Relaxed structures from a DFT study of Sc(Me-amd)Cp2 adsorbed on Al/Sc-terminated Al3Sc(111) precovered with 6.9 CH3 per nm²

They can include metastable forms and reference structures, such as a clean host or a free molecule. Learned potentials proposed many of the starting structures, and made any amorphous part.

A slab (Al84C28H61N2Sc29), relaxed in rev-vdW-DF2 with the first 56 atoms held:
204
Lattice="15.3199 0 0 -7.66 13.2674 0 0 0 30" pbc="T T F"
Sc 0 0 6
Al 7.66 0 6
Al 2.736 0.948 6
Al 10.396 0.948 6
Sc 5.471 1.895 6
Al 13.131 1.895 6
Al 0.547 2.843 6
Al 8.207 2.843 6
Al 3.283 3.791 6
Sc 10.943 3.791 6
Al -1.641 4.738 6
Al 6.019 4.738 6
Sc 1.094 5.686 6
Al 8.754 5.686 6
Al -3.83 6.634 6
Al 3.83 6.634 6
Al -1.094 7.581 6
Sc 6.566 7.581 6
Al 1.641 8.529 6
Al 9.301 8.529 6
Sc -3.283 9.477 6
Al 4.377 9.477 6
Al -0.547 10.424 6
Al 7.113 10.424 6
Al -5.471 11.372 6
Sc 2.189 11.372 6
Al -2.736 12.32 6
Al 4.924 12.32 6
Al 6.019 0.316 8.364
Al 13.678 0.316 8.364
Al 1.094 1.264 8.364
Sc 8.754 1.264 8.364
Al 3.83 2.211 8.364
Al 11.49 2.211 8.364
Sc -1.094 3.159 8.364
Al 6.566 3.159 8.364
Al 1.641 4.107 8.364
Al 9.301 4.107 8.364
Sc 4.377 5.054 8.364
Al 12.037 5.054 8.364
Al -0.547 6.002 8.364
Al 7.113 6.002 8.364
Al 2.189 6.95 8.364
Sc 9.848 6.95 8.364
Al -2.736 7.897 8.364
Al 4.924 7.897 8.364
Sc 0 8.845 8.364
Al 7.66 8.845 8.364
Al -4.924 9.793 8.364
Al 2.736 9.793 8.364
Al -2.189 10.74 8.364
Sc 5.471 10.74 8.364
Al 0.547 11.688 8.364
Al 8.207 11.688 8.364
Sc -4.377 12.636 8.364
Al 3.283 12.636 8.364
Sc 12.037 0.593 10.749
Al 7.046 1.55 10.69
Al 12.519 3.445 10.692
Al 2.67 5.339 10.69
Al 8.143 7.235 10.69
Sc 3.282 8.174 10.744
Al -1.706 9.131 10.692
Sc 8.755 10.069 10.747
Al 3.762 11.027 10.69
Sc -1.095 11.964 10.749
Al -6.084 12.921 10.691
Al 4.351 0.618 10.774
Al -0.554 1.597 10.774
Sc 2.188 2.487 10.75
Al 9.822 2.514 10.774
Al 4.917 3.491 10.772
Al -0.026 4.409 10.774
Sc 7.659 4.383 10.75
Al 10.389 5.388 10.774
Sc -2.188 6.278 10.75
Al 5.446 6.304 10.768
Al 0.54 7.283 10.772
Al -4.401 8.2 10.773
Al 6.011 9.18 10.768
Al 1.069 10.097 10.775
Al -3.837 11.074 10.774
Al 6.539 11.992 10.772
Al 1.634 12.97 10.776
Al 7.568 0.165 12.987
Al 13.043 2.06 12.988
Al 3.195 3.955 12.988
Al 8.665 5.852 12.989
Al -1.182 7.746 12.989
Al 4.286 9.64 12.98
Al -5.561 11.535 12.987
Al 2.841 0.876 13.123
Al 10.462 0.891 13.146
Al 8.311 2.774 13.123
Al -1.535 4.669 13.124
Al 3.935 6.566 13.107
Al 1.709 8.47 13.147
Al 9.409 8.46 13.12
Al -0.441 10.354 13.125
Al 7.173 10.366 13.136
Al 5.028 12.249 13.123
Sc 15.284 0.05 13.171
Sc 5.435 1.946 13.171
Al 0.614 2.783 13.155
Sc 10.908 3.843 13.171
Al 6.086 4.678 13.151
Sc 1.06 5.737 13.169
Al -3.762 6.576 13.153
Sc 6.53 7.633 13.158
Sc -3.318 9.528 13.171
Sc 2.151 11.425 13.18
Al -2.669 12.26 13.152
C 3.731 1.328 14.997
C 0.469 1.868 15.041
C 9.202 3.224 14.997
C 5.944 3.777 15.044
C -0.648 5.122 14.998
C 11.413 5.664 15.041
C 4.834 7.009 14.974
C 1.586 7.539 15.026
C -5.028 8.905 15.001
C 7.046 9.439 15.011
C 0.444 10.813 14.991
C -2.813 11.343 15.037
C 5.926 12.683 14.996
C 2.65 13.251 15.024
H 5.891 6.777 15.234
H 7.284 8.379 15.245
H 0.71 0.81 15.281
H 4.788 1.115 15.268
H 6.174 2.718 15.287
H 10.258 3.008 15.267
H 11.652 4.606 15.282
H 0.409 4.906 15.268
H 1.819 6.479 15.266
H -3.971 8.693 15.273
H -2.57 10.286 15.278
H 1.496 10.604 15.283
H 2.88 12.197 15.288
H 6.984 12.474 15.265
H 9.367 0.237 15.532
H 13.296 0.364 15.475
H 3.184 0.533 15.532
H 11.114 0.537 15.538
H -0.48 2.111 15.543
H 3.45 2.285 15.464
H 8.653 2.43 15.533
H 4.997 4.028 15.546
H 8.924 4.182 15.463
H -1.197 4.328 15.534
H 10.465 5.908 15.543
H -0.926 6.08 15.464
H 4.281 6.211 15.499
H 0.651 7.798 15.547
H 4.569 7.955 15.47
H 2.403 8.087 15.521
H 9.745 8.104 15.528
H -5.311 9.86 15.471
H -0.103 10.018 15.528
H 7.864 9.988 15.505
H -3.763 11.584 15.539
H 0.158 11.768 15.46
H 5.385 11.876 15.518
H 1.268 2.425 15.557
H 6.75 4.327 15.557
H -3.107 6.22 15.556
H 6.12 9.689 15.55
H -2.016 11.901 15.554
H 4.045 9.905 16.492
C 3.494 10.315 17.337
H 7.201 6.775 17.371
H 5.185 5.959 17.712
H 8.105 10.318 17.713
H 4.564 12.238 17.738
H 8.299 8.123 17.779
H 1.973 8.726 17.752
C 2.41 9.69 18.006
C 3.772 11.537 17.998
C 7.456 7.521 18.138
C 6.261 8.372 18.485
C 4.808 6.432 18.636
H 3.726 6.242 18.68
N 5.042 7.856 18.672
N 6.326 9.689 18.704
C 7.567 10.425 18.673
H 7.35 11.496 18.801
H 7.788 6.964 19.031
C 2.023 10.523 19.083
C 2.867 11.667 19.079
H 5.271 5.898 19.491
H 8.266 10.133 19.481
Sc 4.337 9.704 19.606
H 1.221 10.323 19.79
H 2.824 12.497 19.78
H 5.117 7.342 21.573
H 6.8 9.447 21.589
C 4.834 8.387 21.673
C 5.718 9.492 21.683
H 2.602 8.284 21.841
C 3.51 8.883 21.811
C 4.943 10.674 21.828
C 3.582 10.294 21.922
H 5.328 11.691 21.87
H 2.738 10.968 22.04

A slab (Al84C28H61N2Sc29), relaxed in rev-vdW-DF2 with the first 56 atoms held:
204
Lattice="15.3199 0 0 -7.66 13.2674 0 0 0 30" pbc="T T F"
Sc 0 0 6
Al 7.66 0 6
Al 2.736 0.948 6
Al 10.396 0.948 6
Sc 5.471 1.895 6
Al 13.131 1.895 6
Al 0.547 2.843 6
Al 8.207 2.843 6
Al 3.283 3.791 6
Sc 10.943 3.791 6
Al -1.641 4.738 6
Al 6.019 4.738 6
Sc 1.094 5.686 6
Al 8.754 5.686 6
Al -3.83 6.634 6
Al 3.83 6.634 6
Al -1.094 7.581 6
Sc 6.566 7.581 6
Al 1.641 8.529 6
Al 9.301 8.529 6
Sc -3.283 9.477 6
Al 4.377 9.477 6
Al -0.547 10.424 6
Al 7.113 10.424 6
Al -5.471 11.372 6
Sc 2.189 11.372 6
Al -2.736 12.32 6
Al 4.924 12.32 6
Al 6.019 0.316 8.364
Al 13.678 0.316 8.364
Al 1.094 1.264 8.364
Sc 8.754 1.264 8.364
Al 3.83 2.211 8.364
Al 11.49 2.211 8.364
Sc -1.094 3.159 8.364
Al 6.566 3.159 8.364
Al 1.641 4.107 8.364
Al 9.301 4.107 8.364
Sc 4.377 5.054 8.364
Al 12.037 5.054 8.364
Al -0.547 6.002 8.364
Al 7.113 6.002 8.364
Al 2.189 6.95 8.364
Sc 9.848 6.95 8.364
Al -2.736 7.897 8.364
Al 4.924 7.897 8.364
Sc 0 8.845 8.364
Al 7.66 8.845 8.364
Al -4.924 9.793 8.364
Al 2.736 9.793 8.364
Al -2.189 10.74 8.364
Sc 5.471 10.74 8.364
Al 0.547 11.688 8.364
Al 8.207 11.688 8.364
Sc -4.377 12.636 8.364
Al 3.283 12.636 8.364
Sc 12.038 0.594 10.746
Al 7.048 1.55 10.691
Sc 2.189 2.487 10.749
Al 12.519 3.447 10.691
Al 2.67 5.34 10.691
Al 8.142 7.235 10.692
Sc 3.283 8.173 10.749
Al -1.707 9.13 10.691
Al 3.765 11.025 10.688
Sc -1.094 11.964 10.748
Al -6.082 12.921 10.689
Al 4.353 0.618 10.774
Al -0.553 1.599 10.77
Al 9.824 2.514 10.774
Al 4.918 3.492 10.773
Al -0.024 4.411 10.775
Sc 7.66 4.382 10.75
Al 10.389 5.388 10.774
Sc -2.189 6.279 10.75
Al 5.446 6.304 10.774
Al 0.541 7.284 10.776
Al -4.403 8.2 10.774
Al 6.012 9.177 10.773
Al 1.069 10.094 10.772
Sc 8.755 10.069 10.751
Al -3.836 11.073 10.773
Al 6.54 11.989 10.77
Al 1.635 12.97 10.771
Al 7.573 0.165 12.986
Al 13.044 2.063 12.985
Al 3.196 3.955 12.985
Al 8.667 5.85 12.989
Al -1.183 7.745 12.989
Al 4.29 9.641 12.986
Al -5.557 11.539 12.988
Al 2.843 0.879 13.123
Al 10.467 0.889 13.147
Al 8.314 2.773 13.125
Al -1.534 4.671 13.126
Al 3.936 6.563 13.121
Al 9.406 8.459 13.125
Al -0.444 10.354 13.114
Al 5.028 12.247 13.108
Sc -0.031 0.051 13.156
Sc 5.438 1.947 13.172
Al 0.618 2.787 13.151
Sc 10.91 3.842 13.171
Al 6.088 4.678 13.152
Sc 1.061 5.74 13.177
Al -3.762 6.575 13.155
Sc 6.53 7.631 13.171
Al 1.717 8.47 13.16
Sc -3.318 9.528 13.172
Al 7.185 10.366 13.151
Sc 2.153 11.423 13.161
Al -2.667 12.261 13.151
C 3.731 1.328 14.998
C 0.48 1.881 15.039
C 9.204 3.215 15.002
C 5.946 3.767 15.039
C -0.649 5.118 15.002
C 11.414 5.659 15.042
C 4.829 7.012 14.986
C 1.571 7.552 15.04
C -5.028 8.913 14.999
C 7.036 9.478 15.046
C 0.448 10.802 14.979
C -2.805 11.346 15.038
C 5.932 12.713 14.96
C 2.667 13.237 15.025
H 1.504 10.577 15.243
H 6.991 12.49 15.218
H 0.708 0.82 15.276
H 4.788 1.113 15.269
H 6.186 2.709 15.281
H 10.263 3.003 15.266
H 11.655 4.601 15.281
H 0.408 4.909 15.275
H 1.828 6.498 15.279
H 5.888 6.802 15.256
H 7.263 8.419 15.291
H -3.971 8.701 15.273
H -2.565 10.288 15.278
H 2.872 12.171 15.263
H 13.332 0.416 15.41
H 9.392 0.237 15.541
H 3.183 0.533 15.531
H 11.15 0.489 15.541
H -0.47 2.134 15.533
H 3.452 2.284 15.466
H 8.66 2.415 15.534
H 4.998 4.01 15.543
H 8.922 4.168 15.476
H -1.195 4.32 15.534
H 10.465 5.901 15.544
H -0.934 6.073 15.471
H 4.289 6.214 15.524
H 0.617 7.778 15.54
H 4.542 7.961 15.463
H 9.744 8.118 15.534
H 6.085 9.732 15.538
H -5.311 9.87 15.465
H -0.098 10.009 15.52
H -3.752 11.59 15.544
H 0.178 11.761 15.45
H 5.394 11.944 15.539
H 1.281 2.431 15.557
H 6.746 4.324 15.553
H -3.107 6.216 15.558
H 2.354 8.12 15.572
H 7.835 10.032 15.565
H -2.004 11.903 15.55
H 3.994 10.634 16.482
H 12.419 1.848 17.277
C 3.701 10.052 17.353
H 7.431 12.767 17.501
H 1.593 10.71 17.698
H 10.251 1.423 17.782
H 14.074 1.417 17.791
H 5.571 8.923 17.842
C 2.441 10.097 17.997
C 13.02 1.406 18.088
C 4.534 9.159 18.076
C 12.533 0.02 18.424
H 7.523 11.285 18.47
C 7.107 12.304 18.45
N 5.671 12.226 18.573
C 10.262 0.82 18.709
N 3.584 13.032 18.677
H 9.26 0.38 18.819
H 12.899 2.064 18.965
C 2.493 9.236 19.122
C 3.789 8.653 19.167
H 7.583 12.869 19.276
H 10.407 1.521 19.556
Sc 4.085 11.111 19.589
H 1.683 9.049 19.822
H 4.146 7.946 19.912
H 11.606 0.36 21.522
H 6.323 12.358 21.457
C 5.351 11.891 21.599
C 4.104 12.558 21.636
H 5.868 9.719 21.8
C 5.112 10.502 21.776
C 3.091 11.583 21.837
C 3.717 10.317 21.938
H 2.022 11.776 21.91
H 3.212 9.367 22.094

A slab (Al84C28H61N2Sc29), relaxed in rev-vdW-DF2 with the first 56 atoms held:
204
Lattice="15.3199 0 0 -7.66 13.2674 0 0 0 30" pbc="T T F"
Sc 0 0 6
Al 7.66 0 6
Al 2.736 0.948 6
Al 10.396 0.948 6
Sc 5.471 1.895 6
Al 13.131 1.895 6
Al 0.547 2.843 6
Al 8.207 2.843 6
Al 3.283 3.791 6
Sc 10.943 3.791 6
Al -1.641 4.738 6
Al 6.019 4.738 6
Sc 1.094 5.686 6
Al 8.754 5.686 6
Al -3.83 6.634 6
Al 3.83 6.634 6
Al -1.094 7.581 6
Sc 6.566 7.581 6
Al 1.641 8.529 6
Al 9.301 8.529 6
Sc -3.283 9.477 6
Al 4.377 9.477 6
Al -0.547 10.424 6
Al 7.113 10.424 6
Al -5.471 11.372 6
Sc 2.189 11.372 6
Al -2.736 12.32 6
Al 4.924 12.32 6
Al 6.019 0.316 8.364
Al 13.678 0.316 8.364
Al 1.094 1.264 8.364
Sc 8.754 1.264 8.364
Al 3.83 2.211 8.364
Al 11.49 2.211 8.364
Sc -1.094 3.159 8.364
Al 6.566 3.159 8.364
Al 1.641 4.107 8.364
Al 9.301 4.107 8.364
Sc 4.377 5.054 8.364
Al 12.037 5.054 8.364
Al -0.547 6.002 8.364
Al 7.113 6.002 8.364
Al 2.189 6.95 8.364
Sc 9.848 6.95 8.364
Al -2.736 7.897 8.364
Al 4.924 7.897 8.364
Sc 0 8.845 8.364
Al 7.66 8.845 8.364
Al -4.924 9.793 8.364
Al 2.736 9.793 8.364
Al -2.189 10.74 8.364
Sc 5.471 10.74 8.364
Al 0.547 11.688 8.364
Al 8.207 11.688 8.364
Sc -4.377 12.636 8.364
Al 3.283 12.636 8.364
Sc 12.038 0.593 10.748
Al 7.048 1.548 10.689
Al 12.519 3.445 10.693
Sc 7.661 4.382 10.747
Al 2.669 5.341 10.69
Al 8.143 7.236 10.691
Sc 3.281 8.175 10.747
Al -1.706 9.131 10.692
Sc 8.754 10.068 10.75
Al 3.763 11.028 10.691
Sc -1.094 11.964 10.749
Al -6.084 12.921 10.691
Al 4.35 0.618 10.77
Al -0.554 1.597 10.774
Sc 2.187 2.487 10.75
Al 9.824 2.513 10.774
Al 4.916 3.495 10.77
Al -0.026 4.409 10.775
Al 10.389 5.387 10.775
Sc -2.189 6.278 10.751
Al 5.447 6.307 10.768
Al 0.54 7.283 10.774
Al -4.402 8.2 10.774
Al 6.011 9.18 10.772
Al 1.068 10.096 10.777
Al -3.837 11.073 10.773
Al 6.541 11.991 10.773
Al 1.635 12.97 10.776
Al 7.566 0.164 12.99
Al 13.043 2.06 12.989
Al 3.191 3.957 12.987
Al 8.665 5.849 12.988
Al -1.182 7.747 12.989
Al 4.289 9.643 12.984
Al -5.562 11.536 12.987
Al 2.84 0.875 13.122
Al 10.463 0.889 13.149
Al 8.31 2.77 13.125
Al -1.536 4.669 13.126
Al 6.084 4.685 13.13
Al 3.935 6.567 13.109
Al 9.406 8.458 13.123
Al -0.44 10.357 13.13
Al -2.669 12.259 13.145
Al 5.032 12.251 13.121
Sc 15.286 0.052 13.171
Sc 5.431 1.948 13.158
Al 0.614 2.785 13.155
Sc 10.906 3.841 13.174
Sc 1.06 5.739 13.171
Al -3.763 6.574 13.155
Sc 6.531 7.634 13.166
Al 1.71 8.472 13.155
Sc -3.318 9.528 13.17
Al 7.18 10.366 13.153
Sc 2.153 11.426 13.178
C 3.734 1.322 14.992
C 0.48 1.873 15.044
C 9.193 3.217 15.002
C 5.926 3.778 15.004
C -0.649 5.12 15
C 11.41 5.658 15.042
C 4.83 7.021 14.983
C 1.574 7.556 15.042
C -5.029 8.907 14.998
C 7.036 9.452 15.04
C 0.446 10.812 15.002
C -2.808 11.329 15.02
C 5.919 12.703 14.995
C 2.664 13.227 15.027
H 6.136 2.715 15.244
H 0.716 0.814 15.283
H 4.788 1.096 15.262
H 10.251 3.005 15.273
H 11.652 4.6 15.282
H 0.41 4.909 15.269
H 1.812 6.496 15.278
H 5.881 6.785 15.259
H 7.273 8.393 15.279
H -3.973 8.694 15.27
H -2.566 10.272 15.264
H 1.503 10.595 15.271
H 2.934 12.176 15.268
H 6.976 12.49 15.267
H 9.375 0.176 15.539
H 13.296 0.392 15.463
H 3.179 0.535 15.532
H 11.111 0.536 15.54
H 3.468 2.283 15.461
H 8.648 2.419 15.534
H 4.981 4.036 15.505
H 8.91 4.172 15.474
H -1.193 4.323 15.536
H 6.738 4.304 15.531
H 10.46 5.899 15.543
H -0.931 6.076 15.467
H 4.262 6.23 15.501
H 0.628 7.801 15.548
H 4.56 7.977 15.457
H 9.743 8.111 15.531
H 6.089 9.698 15.543
H -5.311 9.864 15.466
H -0.099 10.014 15.536
H -3.752 11.575 15.531
H 0.167 11.762 15.484
H -2.003 11.881 15.531
H 5.372 11.908 15.531
H -0.465 2.121 15.551
H 1.286 2.427 15.552
H -3.113 6.216 15.559
H 2.377 8.11 15.555
H 7.838 10.006 15.555
H 6.732 1.274 16.556
C 7.015 0.667 17.412
H 7.314 5.24 17.529
H 3.634 4.675 17.591
H 5.138 5.629 17.72
H 2.758 2.6 17.847
H -2.49 12.731 17.794
H 9.086 1.389 17.861
C 8.249 0.737 18.108
C -1.469 12.988 18.07
C 4.514 4.878 18.219
C 5.277 3.616 18.519
C 7.435 4.741 18.511
N 6.606 3.567 18.644
H 8.492 4.446 18.589
C 3.229 2.346 18.816
N 4.667 2.454 18.778
H 2.951 1.307 19.043
H 4.145 5.317 19.162
C -0.748 12.477 19.177
C 0.527 13.104 19.198
H 7.245 5.503 19.292
H 2.763 2.989 19.589
Sc 6.49 1.631 19.656
H -1.106 11.733 19.885
H 1.316 12.926 19.924
H 6.832 4.184 21.511
H 4.416 2.991 21.646
C 5.381 2.497 21.732
C 6.648 3.122 21.66
C 7.643 2.118 21.812
H 8.72 2.276 21.805
C 5.588 1.105 21.93
H 4.811 0.349 22.027
C 6.984 0.876 21.995
H -0.193 13.181 22.14

A slab (Al84C28H61N2Sc29), relaxed in rev-vdW-DF2 with the first 56 atoms held:
204
Lattice="15.3199 0 0 -7.66 13.2674 0 0 0 30" pbc="T T F"
Sc 0 0 6
Al 7.66 0 6
Al 2.736 0.948 6
Al 10.396 0.948 6
Sc 5.471 1.895 6
Al 13.131 1.895 6
Al 0.547 2.843 6
Al 8.207 2.843 6
Al 3.283 3.791 6
Sc 10.943 3.791 6
Al -1.641 4.738 6
Al 6.019 4.738 6
Sc 1.094 5.686 6
Al 8.754 5.686 6
Al -3.83 6.634 6
Al 3.83 6.634 6
Al -1.094 7.581 6
Sc 6.566 7.581 6
Al 1.641 8.529 6
Al 9.301 8.529 6
Sc -3.283 9.477 6
Al 4.377 9.477 6
Al -0.547 10.424 6
Al 7.113 10.424 6
Al -5.471 11.372 6
Sc 2.189 11.372 6
Al -2.736 12.32 6
Al 4.924 12.32 6
Al 6.019 0.316 8.364
Al 13.678 0.316 8.364
Al 1.094 1.264 8.364
Sc 8.754 1.264 8.364
Al 3.83 2.211 8.364
Al 11.49 2.211 8.364
Sc -1.094 3.159 8.364
Al 6.566 3.159 8.364
Al 1.641 4.107 8.364
Al 9.301 4.107 8.364
Sc 4.377 5.054 8.364
Al 12.037 5.054 8.364
Al -0.547 6.002 8.364
Al 7.113 6.002 8.364
Al 2.189 6.95 8.364
Sc 9.848 6.95 8.364
Al -2.736 7.897 8.364
Al 4.924 7.897 8.364
Sc 0 8.845 8.364
Al 7.66 8.845 8.364
Al -4.924 9.793 8.364
Al 2.736 9.793 8.364
Al -2.189 10.74 8.364
Sc 5.471 10.74 8.364
Al 0.547 11.688 8.364
Al 8.207 11.688 8.364
Sc -4.377 12.636 8.364
Al 3.283 12.636 8.364
Sc 3.283 8.252 10.639
Al 4.373 0.636 10.729
Sc 12.025 0.651 10.745
Al 4.909 3.489 10.735
Al 0.051 4.475 10.718
Sc -2.204 6.305 10.677
Al 0.541 7.238 10.749
Al 8.167 7.262 10.671
Al -1.649 9.114 10.733
Al -3.821 11.036 10.739
Al 6.574 12.053 10.687
Al -6.04 12.942 10.721
Al -0.526 1.645 10.793
Al 7.093 1.572 10.762
Sc 2.196 2.514 10.774
Al 9.823 2.565 10.777
Al 12.571 3.465 10.78
Sc 7.614 4.439 10.789
Al 2.693 5.4 10.774
Al 10.401 5.365 10.755
Al 5.415 6.309 10.796
Al -4.409 8.204 10.757
Al 6.026 9.172 10.777
Al 1.082 10.116 10.776
Sc 8.746 10.099 10.817
Al 3.839 11.059 10.784
Sc -1.099 11.981 10.814
Al 1.659 12.92 10.76
Al -1.47 4.708 12.926
Al 8.79 5.84 12.922
Al 1.578 8.43 12.915
Al 3.793 6.687 13.023
Al 5.099 12.298 12.976
Sc 0.04 0.061 13.12
Al 7.582 0.099 13.088
Al 10.313 0.823 13.067
Al 2.898 0.95 13.076
Sc 5.489 1.913 13.121
Al 13.054 1.901 13.147
Al 3.298 3.957 13.052
Al -3.747 6.525 13.117
Al -1.116 7.604 13.071
Sc 6.553 7.58 13.147
Al 9.412 8.448 13.139
Sc -3.322 9.436 13.141
Al 4.29 9.447 13.125
Al 7.024 10.355 13.134
Al -5.559 11.51 13.068
Al -2.839 12.171 13.069
Al 0.595 2.86 13.239
Al 8.275 2.928 13.154
Sc 10.963 3.783 13.226
Al -0.471 10.323 13.195
Sc 2.175 11.334 13.228
Al 5.971 4.759 13.335
Sc 1.085 5.749 13.808
C 6.899 0.807 14.982
C 3.722 1.47 14.974
C 0.257 1.789 15.034
C 11.616 5.703 15.044
C -4.914 8.739 15.009
C 7.003 9.364 15.021
C -2.954 11.23 14.971
C -6.354 12.017 14.972
C 2.691 13.163 14.985
H -0.469 0.949 15.146
C 12.406 2.355 15.085
C 9.014 3.363 15.071
C 3.747 9.959 15.06
H 6.647 1.875 15.168
H 4.583 2.135 15.197
C 6.214 5.71 15.185
H -3.853 8.477 15.213
H -2.621 10.203 15.228
C 0.177 10.62 15.161
H 7.913 12.303 15.182
H 9.818 4.069 15.339
H 11.777 4.654 15.334
H 6.113 6.802 15.344
H 6.196 8.658 15.294
H 2.884 2.043 15.397
H 11.383 2.641 15.381
H -2.795 6.215 15.408
H 2.958 10.653 15.388
H 1.929 12.45 15.351
H 3.666 12.851 15.39
H 7.869 0.705 15.493
H 10.082 0.819 15.52
H 8.113 3.853 15.469
H 9.857 7.906 15.479
H 7.935 9.006 15.475
H 4.659 10.377 15.512
H 1.223 10.451 15.457
H -6.291 11.036 15.462
H -3.903 11.402 15.498
H -2.198 11.843 15.478
H -5.717 12.708 15.544
H 6.181 0.204 15.553
H 3.861 0.567 15.592
H 12.548 1.372 15.561
H 1.143 1.519 15.624
H -0.26 2.591 15.577
H 13.094 3.058 15.576
H 10.761 6.067 15.635
H 3.532 8.998 15.556
H -5.141 9.638 15.595
H -0.361 9.765 15.61
H 6.719 10.275 15.575
H 9.167 2.459 15.678
H 5.347 5.287 15.723
H 7.124 5.41 15.725
H -0.166 11.531 15.67
H 1.67 8.17 15.917
C 2.322 6.016 16.002
H 3.404 6.09 15.992
C 0.084 6.592 16.026
C 1.408 7.117 15.951
H -0.831 7.177 16.037
C 1.562 4.814 16.114
C 0.175 5.169 16.138
H 1.966 3.812 16.209
H -0.668 4.493 16.241
H 4.905 7.466 17.748
H 5.291 4.375 18.148
H 3.273 2.664 18.211
Sc 1.19 6.087 18.255
H -1.984 6.222 18.262
H 3.711 8.612 18.392
H -0.714 8.595 18.509
C 4.219 7.658 18.596
N 3.225 6.621 18.765
H 1.671 2.599 18.981
C 2.66 3.077 19.036
N 2.499 4.511 18.956
C 3.551 5.338 18.956
C -1.177 6.447 18.957
C 4.965 4.844 19.093
C -0.508 7.694 19.085
H 5.663 5.657 19.321
H 4.837 7.805 19.5
H 5.039 4.079 19.878
C -0.607 5.546 19.89
H 3.125 2.756 19.987
H -0.891 4.505 20.029
C 0.466 7.563 20.109
H 1.156 8.336 20.439
C 0.41 6.236 20.601
H 1.055 5.81 21.365
